Relaxed structures from a DFT study of S substituting for Ir at the metastable form of the coincidence interface of IrAl(110) with O-terminated α-quartz SiO2(0001)

They can include metastable forms and reference structures, such as a clean host or a free molecule. Learned potentials proposed many of the starting structures, and made any amorphous part.

A periodic cell (Al63Ir63O72Si30), relaxed in r2SCAN with the first 38 atoms held:
228
Lattice="0 8.4671 0 -14.9678 0 0 -0.5957 -0.9874 24.3808" pbc="T T T"
Al -13.239 5.797 0.033
Ir -11.657 3.868 0.146
Al -4.309 5.951 0.081
Ir -5.744 3.912 0.221
Ir -14.895 3.961 0.208
Ir -8.651 4.042 0.193
Ir -2.749 4.044 0.239
Ir -8.664 8.09 0.151
Ir -14.698 8.233 0.214
Ir -11.919 8.235 0.2
Ir -2.847 8.153 0.22
Ir -5.692 8.268 0.215
Si -12.256 1.557 21.5
Si -9.775 5.786 21.554
Si -14.774 5.717 21.72
Si -7.332 1.705 21.752
Si -2.222 1.683 21.795
Si -4.748 5.97 21.777
O -13.635 0.93 21.986
O -1.036 4.882 22.315
O -11.019 5.281 22.415
O -5.954 1.797 22.627
O -8.52 5.962 22.594
O -3.39 6.124 22.657
O -8.517 1.455 22.835
O -11.308 1.643 22.833
O -3.344 1.231 22.923
O -0.981 1.627 22.895
O -5.862 5.511 22.922
O -13.757 5.891 22.994
Al -14.227 0.885 23.607
Al -2.142 5.131 23.638
Al -4.931 0.855 23.801
Al -7.631 5.021 23.814
Al -10.921 5.033 24.148
Al -10.831 0.613 24.221
Al -1.972 0.691 24.34
Al -7.91 0.736 24.374
Al -13.239 3.766 2.088
Al -10.239 3.793 2.131
Al -10.266 8.02 2.078
Al -1.271 8.025 2.148
Ir -14.767 1.716 2.196
Ir -11.739 1.674 2.184
Ir -8.774 1.664 2.154
Ir -5.781 1.69 2.222
Ir -2.79 1.682 2.192
Al -7.261 3.804 2.174
Al -4.269 3.784 2.195
Al -1.301 3.817 2.226
Ir -14.747 5.911 2.182
Ir -11.762 5.905 2.151
Ir -8.777 5.92 2.181
Ir -5.783 5.918 2.201
Ir -2.772 5.942 2.238
Al -13.276 8.047 2.214
Al -7.26 8.014 2.173
Al -4.281 8.046 2.228
Al -10.275 1.682 4.24
Al -1.283 1.695 4.243
Al -13.269 5.922 4.229
Al -10.263 5.925 4.225
Al -13.246 1.693 4.25
Al -7.277 1.685 4.266
Al -4.283 1.69 4.285
Ir -14.743 3.801 4.296
Ir -11.763 3.808 4.264
Ir -8.771 3.783 4.267
Ir -5.776 3.807 4.308
Ir -2.787 3.809 4.311
Al -7.286 5.929 4.252
Al -4.278 5.934 4.264
Al -1.271 5.934 4.273
Ir -14.761 8.049 4.299
Ir -11.757 8.02 4.276
Ir -8.777 8.044 4.286
Ir -5.784 8.033 4.32
Ir -2.773 8.043 4.323
Ir -11.772 5.924 6.347
Ir -8.784 5.904 6.333
Ir -14.753 1.68 6.375
Ir -11.753 1.673 6.356
Ir -8.781 1.697 6.377
Ir -5.781 1.683 6.397
Ir -2.765 1.698 6.368
Al -13.26 3.802 6.406
Al -10.286 3.793 6.376
Al -7.263 3.798 6.388
Al -4.279 3.809 6.428
Al -1.257 3.81 6.406
Ir -14.752 5.931 6.367
Ir -5.776 5.929 6.383
Ir -2.781 5.92 6.381
Al -13.261 8.042 6.429
Al -10.273 8.049 6.401
Al -4.268 8.047 6.442
Al -7.286 8.053 6.44
Al -1.285 8.044 6.455
Ir -11.734 3.796 8.417
Ir -8.75 3.843 8.442
Al -10.281 5.959 8.435
Al -13.233 1.722 8.471
Al -4.206 1.688 8.475
Al -1.291 1.683 8.53
Ir -14.769 3.822 8.468
Ir -5.781 3.818 8.474
Ir -2.752 3.82 8.462
Al -13.301 5.911 8.508
Al -7.294 5.98 8.462
Al -4.267 5.959 8.526
Al -1.276 5.953 8.522
Ir -14.731 8.039 8.514
Ir -11.762 8.061 8.491
Ir -8.791 8.11 8.472
Ir -5.78 8.077 8.512
Ir -2.789 8.051 8.492
Al -10.241 1.697 8.65
Al -7.338 1.721 8.6
Ir -11.8 5.738 10.44
Ir -14.712 1.652 10.464
Ir -5.635 1.772 10.495
Ir -5.882 5.911 10.474
Ir -8.811 6.04 10.474
Ir -2.82 1.577 10.649
Ir -11.766 1.81 10.619
Al -10.169 3.819 10.623
Ir -14.81 5.934 10.598
Ir -2.75 6.049 10.565
Al -7.396 -0.271 10.685
Ir -7.456 3.659 10.723
Al -4.147 3.923 10.657
Ir -1.237 3.747 10.888
Ir -13.269 8.025 10.856
Al -10.654 7.819 11.132
Al -13.398 3.739 11.237
Al -1.174 -0.365 11.323
Al -4.405 7.823 11.261
Ir -7.63 1.757 12.177
Al -10.155 1.627 12.451
Al -7.296 5.807 12.5
Al -4.492 1.607 12.634
Al -12.924 6.063 12.582
Al -1.933 5.239 12.783
Al -1.08 2.214 12.859
O -10.392 -0.103 12.96
O -13.178 4.282 13.034
O -4.779 -0.122 13.106
O -1.085 0.296 13.111
O -7.406 4.346 13.415
O -9.168 2.424 13.691
O -7 7.011 13.691
O -2.232 3.733 13.751
O -14.781 2.462 14.037
O -1.985 6.487 13.99
O -12.215 6.707 14.006
O -4.459 2.468 14.097
Si -5.875 -0.527 14.302
Si -13.774 3.62 14.444
Si -11.145 7.833 14.351
Si -8.404 3.674 14.458
Si -1.338 7.861 14.486
Si -3.47 3.495 14.801
O -6.644 0.787 14.871
O -11.86 0.663 14.987
O -9.477 4.737 15.026
O -14.524 4.877 15.13
O -4.27 4.847 15.151
O -2.253 0.405 15.369
O -12.593 3.099 15.437
O -9.998 7.3 15.358
O -15.03 7.447 15.427
O -5.042 7.318 15.533
O -7.526 3.115 15.688
O -2.789 2.905 16.136
Si -9.559 5.94 16.113
Si -6.937 1.703 16.177
Si -12.049 1.751 16.166
Si -14.595 6.079 16.202
Si -4.539 5.98 16.267
Si -2.202 1.471 16.585
O -10.593 1.98 16.842
O -8.133 6.177 16.838
O -13.162 6.309 16.897
O -5.561 1.939 16.984
O -8.072 1.054 17.134
O -0.702 1.688 17.096
O -3.18 6.295 17.062
O -10.652 5.527 17.215
O -13.092 1.237 17.3
O -5.641 5.503 17.345
O -0.683 5.626 17.35
O -3.177 0.96 17.763
Si -9.487 1.363 17.862
Si -12.069 5.742 17.941
Si -7.107 5.687 17.986
Si -14.471 1.407 18.131
Si -2.083 5.799 18.127
Si -4.646 1.453 18.218
O -9.975 -0.057 18.455
O -12.501 4.31 18.541
O -7.55 4.261 18.585
O -5.351 0.189 18.895
O -2.559 4.433 18.861
O -14.839 0.074 18.975
O -9.305 2.411 19.079
O -11.927 6.806 19.144
O -14.382 2.637 19.171
O -7.072 6.739 19.226
O -4.501 2.666 19.273
O -1.942 6.922 19.268
Si -10.871 -0.577 19.699
Si -8.482 3.628 19.736
Si -13.356 3.731 19.781
Si -6.264 -0.556 19.975
Si -0.954 -0.522 20.017
Si -3.544 3.765 19.951
O -11.63 0.689 20.306
O -9.456 4.741 20.352
O -14.166 4.947 20.448
O -1.921 0.619 20.647
O -4.517 4.858 20.641
O -7.265 0.474 20.699
O -12.421 3.05 20.895
O -7.541 3.078 20.938
O -9.975 7.231 20.858
O -2.657 3.055 21.11
O -5.25 7.334 21.108
O -15.189 7.193 21.227

A periodic cell (Al63Ir62O72SSi30), relaxed in r2SCAN with the first 38 atoms held:
228
Lattice="0 8.4671 0 -14.9678 0 0 -0.5957 -0.9874 24.3808" pbc="T T T"
Al -13.239 5.797 0.033
Ir -11.657 3.868 0.146
Al -4.309 5.951 0.081
Ir -5.744 3.912 0.221
Ir -14.895 3.961 0.208
Ir -8.651 4.042 0.193
Ir -2.749 4.044 0.239
Ir -8.664 8.09 0.151
Ir -14.698 8.233 0.214
Ir -11.919 8.235 0.2
Ir -2.847 8.153 0.22
Ir -5.692 8.268 0.215
Si -12.256 1.557 21.5
Si -9.775 5.786 21.554
Si -14.774 5.717 21.72
Si -7.332 1.705 21.752
Si -2.222 1.683 21.795
Si -4.748 5.97 21.777
O -13.635 0.93 21.986
O -1.036 4.882 22.315
O -11.019 5.281 22.415
O -5.954 1.797 22.627
O -8.52 5.962 22.594
O -3.39 6.124 22.657
O -8.517 1.455 22.835
O -11.308 1.643 22.833
O -3.344 1.231 22.923
O -0.981 1.627 22.895
O -5.862 5.511 22.922
O -13.757 5.891 22.994
Al -14.227 0.885 23.607
Al -2.142 5.131 23.638
Al -4.931 0.855 23.801
Al -7.631 5.021 23.814
Al -10.921 5.033 24.148
Al -10.831 0.613 24.221
Al -1.972 0.691 24.34
Al -7.91 0.736 24.374
Al -13.244 3.762 2.095
Al -10.246 3.791 2.135
Al -10.273 8.016 2.076
Ir -14.772 1.71 2.214
Ir -11.753 1.672 2.192
Ir -8.782 1.664 2.151
Ir -5.771 1.689 2.214
Ir -2.779 1.678 2.205
Al -7.262 3.802 2.172
Al -4.264 3.78 2.197
Al -1.298 3.811 2.234
Ir -14.748 5.906 2.196
Ir -11.77 5.901 2.159
Ir -8.783 5.919 2.177
Ir -5.781 5.915 2.196
Ir -2.766 5.936 2.243
Al -13.282 8.043 2.219
Al -7.26 8.011 2.168
Al -4.273 8.043 2.227
Al -1.27 8.021 2.153
Al -10.295 1.68 4.235
Al -7.269 1.683 4.235
Al -13.272 5.915 4.244
Al -10.268 5.92 4.226
Al -7.288 5.923 4.241
Al -13.268 1.688 4.272
Al -4.26 1.684 4.289
Al -1.284 1.687 4.286
Ir -14.749 3.791 4.326
Ir -11.774 3.804 4.284
Ir -8.778 3.784 4.266
Ir -5.771 3.802 4.299
Ir -2.78 3.8 4.328
Al -4.275 5.926 4.259
Al -1.273 5.926 4.286
Ir -14.767 8.043 4.326
Ir -11.772 8.016 4.288
Ir -8.784 8.04 4.27
Ir -5.776 8.029 4.304
Ir -2.765 8.035 4.335
Ir -8.779 1.686 6.33
Ir -8.782 5.907 6.331
Ir -14.76 1.677 6.445
Ir -11.78 1.676 6.372
Ir -5.772 1.678 6.363
Ir -2.767 1.682 6.424
Al -13.264 3.791 6.444
Al -10.282 3.797 6.395
Al -7.27 3.801 6.376
Al -4.288 3.794 6.429
Al -1.268 3.787 6.447
Ir -14.758 5.923 6.393
Ir -11.781 5.92 6.368
Ir -5.769 5.914 6.364
Ir -2.778 5.913 6.391
Al -10.293 8.037 6.387
Al -7.278 8.034 6.395
Al -4.25 8.041 6.434
Al -13.279 8.044 6.456
Al -1.291 8.051 6.497
Al -10.252 1.695 8.442
Al -7.28 1.674 8.432
Al -10.265 5.929 8.442
Ir -8.799 8.04 8.406
Ir -5.768 8.042 8.449
Al -4.283 1.684 8.534
Ir -14.763 3.798 8.538
Ir -11.729 3.795 8.463
Ir -8.728 3.816 8.457
Ir -5.824 3.811 8.492
Ir -2.8 3.798 8.469
Al -13.283 5.898 8.518
Al -7.284 5.948 8.451
Al -4.269 5.937 8.512
Al -1.303 5.93 8.52
Ir -11.778 8.075 8.502
Ir -2.793 8.052 8.544
Al -13.285 1.71 8.643
Ir -14.753 8.062 8.59
Al -1.245 1.69 8.786
Ir -8.8 1.591 10.461
Ir -5.825 1.643 10.499
Ir -11.759 5.834 10.464
Ir -8.769 6.035 10.467
Ir -5.84 5.969 10.471
Al -7.295 -0.39 10.64
Ir -11.612 1.811 10.607
Ir -14.825 5.937 10.575
Ir -2.756 5.927 10.564
Ir -2.967 1.608 10.695
Al -10.106 3.89 10.675
Al -4.36 3.883 10.662
Ir -1.251 3.609 10.842
Ir -7.332 3.753 10.874
Ir -13.294 7.993 10.862
Al -13.614 3.706 11.142
Al -10.385 7.88 11.144
Al -1.361 -0.38 11.199
Al -4.375 7.82 11.301
S -13.275 1.33 12.058
Al -7.26 5.752 12.514
Al -9.908 1.582 12.612
Al -4.631 1.599 12.63
Al -12.876 5.953 12.597
Al -1.909 5.242 12.754
Al -1.212 2.25 12.881
O -10.392 -0.108 13.011
O -1.063 0.309 12.984
O -13.259 4.203 12.989
O -4.85 -0.132 13.13
O -7.556 4.111 13.112
O -2.341 3.76 13.694
O -6.917 6.795 13.827
O -1.942 6.512 13.941
O -9.499 2.492 13.981
O -12.168 6.635 14.003
O -14.976 2.514 14.132
O -4.582 2.515 14.064
Si -5.894 -0.575 14.354
Si -1.291 -0.569 14.398
Si -13.865 3.61 14.439
Si -8.46 3.642 14.389
Si -11.165 7.815 14.386
Si -3.566 3.523 14.763
O -6.712 0.727 14.861
O -9.274 4.924 14.938
O -11.958 0.602 15.011
O -14.525 4.935 15.087
O -4.329 4.888 15.136
O -2.207 0.471 15.255
O -12.679 3.063 15.405
O -10.013 7.371 15.428
O -15.002 7.495 15.375
O -7.44 3.16 15.547
O -5.006 7.376 15.597
Si -6.964 1.729 16.111
O -2.851 2.915 16.075
Si -9.507 6 16.117
Si -12.117 1.733 16.153
Si -14.575 6.129 16.17
Si -4.54 6.001 16.287
Si -2.231 1.491 16.518
O -10.68 1.983 16.853
O -13.133 6.326 16.859
O -8.13 6.265 16.918
O -5.602 1.939 16.953
O -3.156 6.268 17.047
O -8.134 1.157 17.07
O -0.763 1.728 17.107
O -10.637 5.467 17.14
O -13.158 1.239 17.294
O -0.653 5.682 17.332
O -5.635 5.522 17.369
O -3.224 0.929 17.659
Si -9.532 1.399 17.84
Si -12.039 5.73 17.894
Si -7.096 5.703 18.02
Si -14.524 1.432 18.131
Si -2.056 5.801 18.118
Si -4.665 1.455 18.17
O -9.953 -0.033 18.458
O -12.509 4.317 18.516
O -7.557 4.263 18.573
O -5.361 0.209 18.893
O -2.52 4.431 18.857
O -14.874 0.094 18.973
O -9.342 2.44 19.064
O -11.874 6.794 19.094
O -14.407 2.662 19.168
O -4.469 2.676 19.213
O -7.04 6.718 19.287
O -1.949 6.919 19.268
Si -10.855 -0.575 19.688
Si -8.491 3.631 19.726
Si -13.354 3.739 19.766
Si -3.53 3.768 19.93
Si -6.243 -0.547 19.992
Si -0.967 -0.523 20.02
O -11.639 0.67 20.312
O -9.453 4.746 20.352
O -14.151 4.956 20.451
O -4.505 4.861 20.631
O -7.26 0.467 20.712
O -1.939 0.61 20.652
O -12.418 3.042 20.872
O -7.547 3.068 20.922
O -9.971 7.231 20.855
O -2.663 3.049 21.101
O -5.218 7.353 21.121
O -15.191 7.192 21.224

A periodic cell (Al63Ir62O72SSi30), relaxed in r2SCAN with the first 38 atoms held:
228
Lattice="0 8.4671 0 -14.9678 0 0 -0.5957 -0.9874 24.3808" pbc="T T T"
Al -13.239 5.797 0.033
Ir -11.657 3.868 0.146
Al -4.309 5.951 0.081
Ir -5.744 3.912 0.221
Ir -14.895 3.961 0.208
Ir -8.651 4.042 0.193
Ir -2.749 4.044 0.239
Ir -8.664 8.09 0.151
Ir -14.698 8.233 0.214
Ir -11.919 8.235 0.2
Ir -2.847 8.153 0.22
Ir -5.692 8.268 0.215
Si -12.256 1.557 21.5
Si -9.775 5.786 21.554
Si -14.774 5.717 21.72
Si -7.332 1.705 21.752
Si -2.222 1.683 21.795
Si -4.748 5.97 21.777
O -13.635 0.93 21.986
O -1.036 4.882 22.315
O -11.019 5.281 22.415
O -5.954 1.797 22.627
O -8.52 5.962 22.594
O -3.39 6.124 22.657
O -8.517 1.455 22.835
O -11.308 1.643 22.833
O -3.344 1.231 22.923
O -0.981 1.627 22.895
O -5.862 5.511 22.922
O -13.757 5.891 22.994
Al -14.227 0.885 23.607
Al -2.142 5.131 23.638
Al -4.931 0.855 23.801
Al -7.631 5.021 23.814
Al -10.921 5.033 24.148
Al -10.831 0.613 24.221
Al -1.972 0.691 24.34
Al -7.91 0.736 24.374
Al -13.244 3.76 2.095
Al -10.246 3.788 2.137
Al -10.273 8.01 2.076
Al -1.273 8.015 2.148
Ir -14.774 1.707 2.202
Ir -11.75 1.667 2.188
Ir -8.783 1.659 2.155
Ir -5.784 1.685 2.216
Ir -2.79 1.676 2.193
Al -7.27 3.8 2.177
Al -4.272 3.779 2.197
Al -1.302 3.811 2.231
Ir -14.747 5.902 2.194
Ir -11.77 5.894 2.163
Ir -8.79 5.914 2.188
Ir -5.79 5.912 2.199
Ir -2.771 5.934 2.244
Al -13.281 8.035 2.216
Al -7.265 8.006 2.169
Al -4.282 8.038 2.225
Al -10.291 1.675 4.234
Al -10.277 5.91 4.249
Al -13.264 1.685 4.252
Al -7.283 1.68 4.25
Al -4.281 1.683 4.274
Al -1.296 1.685 4.257
Ir -14.749 3.787 4.31
Ir -11.774 3.797 4.287
Ir -8.788 3.778 4.28
Ir -5.786 3.798 4.304
Ir -2.792 3.798 4.317
Al -13.273 5.907 4.258
Al -7.303 5.915 4.258
Al -4.286 5.92 4.26
Al -1.265 5.918 4.293
Ir -14.768 8.036 4.309
Ir -11.771 8.003 4.283
Ir -8.79 8.032 4.281
Ir -5.79 8.024 4.307
Ir -2.776 8.029 4.322
Ir -14.769 1.669 6.39
Ir -11.776 1.655 6.357
Ir -8.798 1.688 6.356
Ir -5.784 1.676 6.369
Ir -2.786 1.683 6.387
Al -13.265 3.8 6.435
Al -10.305 3.795 6.424
Al -7.289 3.795 6.396
Al -4.297 3.791 6.429
Al -1.272 3.794 6.423
Ir -14.751 5.906 6.405
Ir -11.78 5.91 6.395
Ir -8.798 5.892 6.361
Ir -5.783 5.909 6.37
Ir -2.787 5.899 6.382
Al -13.28 8.013 6.438
Al -10.28 8.02 6.388
Al -7.293 8.029 6.408
Al -4.265 8.033 6.42
Al -1.304 8.026 6.455
Ir -8.801 8.04 8.417
Ir -5.771 8.044 8.447
Al -13.274 1.713 8.487
Al -10.312 1.689 8.503
Al -7.297 1.677 8.456
Al -4.278 1.677 8.531
Ir -14.769 3.82 8.499
Ir -8.779 3.827 8.503
Ir -5.842 3.806 8.498
Ir -2.789 3.792 8.474
Ir -11.769 3.853 8.515
Al -7.3 5.941 8.465
Al -4.27 5.927 8.495
Al -1.3 5.935 8.533
Ir -14.776 8.015 8.489
Ir -11.775 8.042 8.488
Ir -2.813 8.034 8.496
Al -1.319 1.671 8.56
Al -10.322 5.945 8.583
Al -13.232 5.913 8.738
Ir -14.746 1.519 10.494
Ir -8.83 1.571 10.483
Ir -5.792 1.67 10.506
Ir -5.809 5.957 10.461
Ir -8.713 6.15 10.54
Ir -11.81 1.736 10.557
Al -10.217 3.731 10.618
Ir -14.91 5.95 10.641
Ir -2.796 5.968 10.568
Al -7.225 -0.357 10.658
Ir -2.901 1.557 10.668
Al -4.275 3.868 10.656
Ir -13.141 7.844 10.717
Ir -1.265 3.69 10.876
Ir -7.315 3.77 10.871
Al -13.557 3.647 11.115
Al -10.584 7.894 11.11
Al -4.377 7.831 11.302
Al -1.311 -0.395 11.357
S -10.372 5.412 12.104
Al -12.686 6.07 12.433
Al -7.156 5.734 12.534
Al -9.988 1.605 12.599
Al -4.585 1.598 12.619
O -13.117 4.302 12.846
Al -1.907 5.209 12.787
Al -1.102 2.211 12.876
O -10.451 -0.077 12.996
O -4.806 -0.133 13.129
O -1.111 0.301 13.127
O -7.587 4.111 13.08
O -2.232 3.696 13.76
O -14.709 2.501 13.929
O -6.824 6.744 13.865
O -9.507 2.475 13.976
O -1.981 6.475 13.979
O -12.322 6.765 13.975
O -4.525 2.508 14.051
Si -13.704 3.674 14.306
Si -8.462 3.62 14.376
Si -11.225 7.851 14.377
Si -5.825 7.874 14.368
Si -1.343 7.847 14.498
Si -3.507 3.487 14.785
O -6.669 0.686 14.874
O -11.943 0.669 15.018
O -14.479 4.919 14.99
O -9.24 4.879 15.011
O -4.272 4.86 15.139
O -12.544 3.166 15.328
O -2.264 0.388 15.376
O -10.071 7.328 15.386
O -15.039 7.447 15.442
O -7.397 3.125 15.49
O -4.918 7.366 15.597
Si -6.939 1.712 16.1
Si -12.072 1.824 16.13
O -2.859 2.871 16.124
Si -9.505 6.005 16.123
Si -14.554 6.055 16.139
Si -4.5 5.976 16.287
Si -2.247 1.452 16.592
O -13.119 6.267 16.836
O -10.641 2.032 16.854
O -8.127 6.318 16.915
O -5.582 1.932 16.95
O -8.116 1.161 17.063
O -0.761 1.706 17.12
O -3.127 6.226 17.07
O -10.608 5.479 17.179
O -13.143 1.367 17.261
O -5.636 5.524 17.34
O -0.626 5.548 17.289
O -3.221 0.931 17.763
Si -9.513 1.411 17.837
Si -12.026 5.727 17.899
Si -7.094 5.719 18.001
Si -14.498 1.469 18.129
Si -1.999 5.762 18.111
Si -4.679 1.471 18.201
O -9.956 -0.02 18.445
O -12.476 4.317 18.54
O -7.567 4.278 18.55
O -5.396 0.238 18.919
O -2.486 4.426 18.894
O -14.797 0.132 18.996
O -9.316 2.432 19.075
O -11.895 6.821 19.077
O -14.416 2.699 19.169
O -4.495 2.712 19.219
O -1.843 6.926 19.209
O -7.026 6.709 19.287
Si -10.857 -0.566 19.675
Si -8.474 3.636 19.721
Si -13.347 3.751 19.775
Si -3.529 3.776 19.939
Si -6.256 -0.549 20.008
Si -0.916 -0.503 20.012
O -11.63 0.68 20.31
O -9.441 4.738 20.362
O -14.141 4.974 20.448
O -1.914 0.615 20.646
O -4.502 4.876 20.625
O -7.283 0.448 20.735
O -9.978 7.222 20.839
O -12.426 3.046 20.887
O -7.522 3.066 20.91
O -2.68 3.047 21.114
O -5.219 7.357 21.129
O -15.184 7.199 21.235

A periodic cell (Al63Ir62O72SSi30), relaxed in r2SCAN with the first 38 atoms held:
228
Lattice="0 8.4671 0 -14.9678 0 0 -0.5957 -0.9874 24.3808" pbc="T T T"
Al -13.239 5.797 0.033
Ir -11.657 3.868 0.146
Al -4.309 5.951 0.081
Ir -5.744 3.912 0.221
Ir -14.895 3.961 0.208
Ir -8.651 4.042 0.193
Ir -2.749 4.044 0.239
Ir -8.664 8.09 0.151
Ir -14.698 8.233 0.214
Ir -11.919 8.235 0.2
Ir -2.847 8.153 0.22
Ir -5.692 8.268 0.215
Si -12.256 1.557 21.5
Si -9.775 5.786 21.554
Si -14.774 5.717 21.72
Si -7.332 1.705 21.752
Si -2.222 1.683 21.795
Si -4.748 5.97 21.777
O -13.635 0.93 21.986
O -1.036 4.882 22.315
O -11.019 5.281 22.415
O -5.954 1.797 22.627
O -8.52 5.962 22.594
O -3.39 6.124 22.657
O -8.517 1.455 22.835
O -11.308 1.643 22.833
O -3.344 1.231 22.923
O -0.981 1.627 22.895
O -5.862 5.511 22.922
O -13.757 5.891 22.994
Al -14.227 0.885 23.607
Al -2.142 5.131 23.638
Al -4.931 0.855 23.801
Al -7.631 5.021 23.814
Al -10.921 5.033 24.148
Al -10.831 0.613 24.221
Al -1.972 0.691 24.34
Al -7.91 0.736 24.374
Al -13.24 3.757 2.093
Al -10.244 3.783 2.136
Al -10.272 8.009 2.075
Al -1.27 8.014 2.149
Ir -14.769 1.705 2.209
Ir -11.747 1.668 2.185
Ir -8.781 1.656 2.154
Ir -5.782 1.683 2.215
Ir -2.783 1.674 2.195
Al -7.267 3.795 2.175
Al -4.27 3.775 2.194
Al -1.297 3.807 2.231
Ir -14.746 5.901 2.192
Ir -11.768 5.894 2.159
Ir -8.785 5.911 2.18
Ir -5.784 5.91 2.196
Ir -2.767 5.932 2.242
Al -13.279 8.034 2.215
Al -7.263 8.003 2.167
Al -4.278 8.036 2.225
Al -10.29 1.667 4.239
Al -13.271 5.902 4.244
Al -10.268 5.904 4.231
Al -7.291 5.909 4.242
Al -13.251 1.677 4.261
Al -7.284 1.673 4.252
Al -4.279 1.678 4.266
Al -1.282 1.681 4.263
Ir -14.744 3.785 4.316
Ir -11.77 3.787 4.282
Ir -8.782 3.77 4.276
Ir -5.779 3.793 4.301
Ir -2.787 3.796 4.316
Al -4.278 5.918 4.261
Al -1.267 5.916 4.285
Ir -14.763 8.029 4.316
Ir -11.767 8.006 4.275
Ir -8.784 8.025 4.273
Ir -5.784 8.019 4.304
Ir -2.768 8.028 4.324
Ir -8.776 5.883 6.341
Ir -11.766 1.643 6.374
Ir -14.75 1.661 6.404
Ir -8.795 1.663 6.358
Ir -5.773 1.667 6.364
Ir -2.785 1.681 6.375
Al -13.252 3.776 6.435
Al -10.292 3.765 6.412
Al -7.273 3.777 6.387
Al -4.289 3.791 6.429
Al -1.273 3.788 6.417
Ir -14.753 5.903 6.407
Ir -11.775 5.902 6.352
Ir -5.776 5.901 6.366
Ir -2.775 5.903 6.388
Al -13.274 8.016 6.438
Al -10.279 8.014 6.378
Al -7.29 8.02 6.404
Al -4.261 8.026 6.414
Al -1.285 8.027 6.471
Al -7.27 1.648 8.439
Al -10.251 5.869 8.418
Ir -8.811 8.023 8.429
Ir -5.77 8.028 8.44
Al -4.27 1.677 8.521
Al -1.354 1.662 8.515
Ir -11.758 3.715 8.481
Ir -14.783 3.769 8.491
Ir -8.737 3.751 8.472
Ir -5.82 3.799 8.505
Ir -2.782 3.802 8.479
Al -7.294 5.919 8.467
Al -4.267 5.923 8.491
Ir -14.755 8.048 8.545
Ir -11.774 7.977 8.475
Ir -2.811 8.049 8.494
Al -10.364 1.628 8.638
Al -13.204 1.66 8.596
Al -13.317 5.859 8.571
Al -1.285 5.929 8.56
Ir -8.76 1.572 10.498
Ir -5.755 1.643 10.489
Ir -14.794 1.652 10.533
Ir -11.691 5.696 10.466
Ir -8.778 5.985 10.479
Ir -5.8 5.966 10.472
Al -7.274 -0.42 10.616
Ir -2.809 6.067 10.576
Ir -2.862 1.671 10.668
Al -10.072 3.739 10.668
Al -4.271 3.895 10.659
Ir -14.854 6.135 10.702
Ir -13.007 8.021 10.789
Ir -7.281 3.778 10.869
Ir -1.264 3.888 10.895
Al -13.601 3.904 11.104
Al -10.35 7.9 11.108
Al -4.435 7.891 11.31
Al -1.404 -0.316 11.374
S -13.12 1.289 12.044
Al -7.23 5.785 12.509
Al -4.555 1.66 12.616
Al -12.839 6.019 12.577
Al -9.423 1.445 12.727
Al -1.954 5.3 12.816
Al -1.216 2.309 12.861
O -10.349 -0.054 13.008
O -13.202 4.243 12.961
O -4.82 -0.067 13.141
O -1.169 0.348 13.128
O -7.496 4.167 13.16
O -2.328 3.779 13.743
O -6.925 6.892 13.782
O -2.043 6.537 14.026
O -12.138 6.685 13.989
O -9.322 2.448 14.083
O -14.92 2.549 14.055
O -4.569 2.54 14.072
Si -5.885 -0.512 14.348
Si -13.828 3.648 14.401
Si -8.366 3.687 14.449
Si -11.14 7.862 14.38
Si -1.379 -0.556 14.509
Si -3.566 3.54 14.799
O -6.71 0.786 14.864
O -11.941 0.631 15.02
O -9.256 4.93 14.967
O -14.511 4.965 15.049
O -4.337 4.905 15.154
O -2.289 0.445 15.4
O -12.666 3.097 15.396
O -9.984 7.398 15.412
O -15.058 7.496 15.434
O -7.336 3.245 15.616
O -5.028 7.396 15.595
Si -6.934 1.772 16.139
O -2.878 2.932 16.124
Si -9.51 6.025 16.124
Si -12.113 1.766 16.154
Si -14.605 6.114 16.179
Si -4.555 6.028 16.295
Si -2.247 1.525 16.599
O -10.68 2.013 16.865
O -13.172 6.321 16.882
O -8.146 6.288 16.945
O -5.565 1.917 16.977
O -8.129 1.207 17.069
O -0.753 1.78 17.111
O -10.663 5.498 17.12
O -3.179 6.299 17.07
O -13.159 1.265 17.289
O -0.689 5.615 17.314
O -5.65 5.546 17.374
O -3.188 0.992 17.795
Si -9.532 1.418 17.844
Si -12.055 5.74 17.897
Si -7.108 5.708 18.034
Si -14.521 1.447 18.133
Si -2.078 5.782 18.119
Si -4.671 1.454 18.231
O -9.948 -0.022 18.451
O -12.498 4.321 18.526
O -7.563 4.259 18.571
O -2.568 4.412 18.842
O -5.372 0.181 18.898
O -14.891 0.101 18.956
O -9.347 2.44 19.082
O -11.877 6.808 19.09
O -14.395 2.66 19.188
O -4.541 2.672 19.285
O -7.053 6.701 19.317
O -1.93 6.889 19.276
Si -10.85 -0.567 19.683
Si -8.49 3.632 19.733
Si -13.344 3.742 19.776
Si -3.555 3.761 19.943
Si -6.253 -0.558 20.008
Si -0.966 -0.527 20.017
O -11.637 0.675 20.308
O -9.453 4.749 20.351
O -14.146 4.958 20.452
O -4.513 4.87 20.632
O -7.267 0.469 20.711
O -1.941 0.601 20.658
O -12.409 3.047 20.882
O -7.544 3.072 20.927
O -9.971 7.23 20.85
O -2.662 3.049 21.098
O -5.222 7.358 21.136
O -15.181 7.195 21.221
